Simulation summary

Pt2TeCl4 (space group Pm, no. 6) | HSE06 | calculated minimum direct energy gap: 2.89 eV
InRbH2 (space group I4/m, no. 87) | r2SCAN | mean atomic volume: 29.0 A^3/atom
Cu5Fe2Cr3O10 (space group C2/m) | HSE06 | density: 5.56 g/cm3
Li4IrO4 (space group Pmmm) | r2SCAN | density: 4.94 g/cm3 | E_compound − E_competing phases: 147 meV per atom | cohesive energy per atom: 4.32 eV/atom
Al2BeC2 (space group P63/mmc, no. 194) | PBE | net spin moment: 0.00 μB per atom
RbPt2S3 (space group R-3m) | PBE | E_f: -0.70 eV/atom
SnNaKTe5 (space group I4/mcm, no. 140) | HSE06 | calculated E_gap: 0.82 eV
MgCN2 (space group I-42d, no. 122) | PBE | mean atomic volume: 14.4 A^3/atom
Cs3Ca2H7 (space group I4/mmm) | PBE | density: 3.04 g/cm3 | E_compound − E_competing phases: 5 meV per atom | cohesive energy per atom: 2.18 eV/atom
Rh7Sc4Ge6 (space group Im-3m, no. 229), compare: mixture | LDA | volume in the local-density approximation: 15.08 A^3/atom | LDA-calculated formation enthalpy ΔH_f at 0 K: -0.991 eV/atom
Co(IO3)3 (space group R-3) | HSE06 | calculated E_gap: 2.65 eV
MnCuK2F6 (space group P4/mbm, no. 127) | PBE+U | net spin moment: 0.40 μB per atom